Formula; Space group; Theory; Bulk modulus [GPa]
tetragonal C₄NbTaV₂; P4/mmm; MACE-MPA-0 (machine-learned potential); 317